formula & symmetry & system & method & remark & result \\
\hline
InCu2SnBi & C2/m & - & MACE-MPA-0 (machine-learned potential) & - & isotropic shear modulus μ (Hill approximation) 12.09 GPa; VRH-averaged elastic modulus E 33.23 GPa; Voigt-Reuss-Hill Poisson ratio ν_VRH 0.374; longitudinal sound velocity v_l (polycrystalline) 2.691 km s⁻¹; transverse sound velocity v_t of the polycrystalline aggregate 1.206 km s⁻¹; elastic Debye temperature θ_D 142.9 K \\
Pt3FeNi4 & Pmm2 & - & PBEsol & - & longitudinal sound velocity v_l (polycrystalline) 4.962 km s⁻¹; transverse sound velocity v_t of the polycrystalline aggregate 2.485 km s⁻¹; elastic Debye temperature θ_D 357.8 K \\
tetragonal Ti4CoGa3 & No. 123 & - & r2SCAN & - & elastic modulus C33 207.7 GPa; elastic modulus C44 58.82 GPa; Voigt-Reuss-Hill Poisson ratio ν_VRH 0.307; longitudinal sound velocity v_l (polycrystalline) 5.836 km s⁻¹; transverse sound velocity v_t of the polycrystalline aggregate 3.082 km s⁻¹; elastic Debye temperature θ_D 418.0 K \\
tetragonal Ag4Ru5 & No. 139 & - & PBEsol & - & mean atomic volume 14.7 Å3/atom \\
HgZn3SSe3 & Cm & +2.4% biaxial strain in the (001) plane & r2SCAN & - & average electron effective mass 0.10 m₀ \\
trigonal HfPtVS6 & No. 149 & - & LDA & - & magnetization M 0.11 μB per atom \\
tetragonal Ti8Co3Ag & No. 123 & - & HSE06 & - & DOS within ~0.4 eV of E_F 0.519 states/eV per atom; near-E_F spin polarization 10.57 %; largest local magnetic moment (spin contribution) 1.604 Bohr magnetons \\
tetragonal LaSc4Ga5 & No. 123 & - & PET-OMAD-S (machine-learned potential) & without LO-TO splitting & highest Γ-point phonon frequency 231 1/cm \\
orthorhombic NbCo6Al5 & No. 65 & - & WC & - & magnetization M 0.18 μB per atom \\
rhombohedral BiFeO3 & - & sheared by +3.6% between the [1-100] and [11-20] axes & r2SCAN0 & - & computed band gap 4.77 eV \\
rhombohedral LiHgSeH & No. 166 & - & TASK & - & computed min. direct gap 1.938 eV \\
tetragonal Ti3Pd5 & No. 123 & +1.2% uniaxial deformation along [100] & r2SCAN & - & DOS within ~0.2 eV of E_F 0.633 states/eV per atom; E_strained − E_unstrained 0.430 meV per atom; uniaxial stress (tension positive) 0.661 GPa \\
tetragonal Y3Ru2Pb & No. 123 & - & PET-OMat-S (machine-learned potential) & - & lowest q = 0 optical phonon frequency ν_opt (minus sign if imaginary) 51.50 1/cm \\
CdGeTeO6 & P312 & - & GW (G₀W₀@HSE06) & - & computed band gap 4.87 eV \\
Co2AlSi2 & P-3m1 & -3% biaxial strain in the (0001) plane & r2SCAN & - & mean atomic volume 11.5 Å3/atom \\
monoclinic TiWNi2Si2 & No. 11 & - & LAK & - & DOS within ~0.4 eV of E_F 0.580 states/eV per atom \\